Compound, Space group, System, Method, Remark, Result
In2CrTeO8, Cmmm, -, DFT-PBEsol, -, calculated band gap 0.00 eV
PbCsBr3, Cmcm, "S(Br) (4-fold site), 1 in 18", SevenNet-l3i5+D3(BJ) (machine-learned potential), -, substitution energy 1.88 eV
CuCa2O3(100), Immm, 6.5 Å film, PBEsol+DMFT, -, largest lasting moment of a d shell in the paramagnet 0.182 μB; largest instantaneous moment of a d shell 0.888 μB; mass enhancement of the quasiparticles 1.210
Ni2CoFe2Mn(110), P4/mmm, 6.9 Å film, DFT-r2SCAN, doubtful: it includes the strain energy of another functional's geometry, surface energy 1.86 J/m²
Al3NbTi2, Cmmm, -, DFT-HSE06, -, density of states within about 0.2 eV of the Fermi level 0.484 states/eV per atom
In2AlB3P3Sb3, P31m, -, DFT-r2SCAN, -, hole mass (harmonic mean over directions) 0.234 m_e; shear modulus (Hill average) 55.06 GPa; Young's modulus (Hill average) 135.0 GPa; energy of mixing from InBPSb and AlBPSb in the P3m1 structure -5.185 meV/atom; Poisson's ratio (Hill average) 0.226; Vickers hardness (empirical estimate) 8.314 GPa
RbSbO2, C2/c, "neutral Cu interstitial, 32-atom cell", DFT-HSE06, -, calculated widest gap near the Fermi level 1.851 eV; calculated gap between filled and empty levels 0.955 eV; net spin moment of the cell 1 μB; largest spin moment on one atom 0.061 μB
PtHfSr2O6, C2/m, -, DFT-r2SCAN, -, lattice constant a 9.821 Å; lattice constant b 5.659 Å; lattice constant c 5.723 Å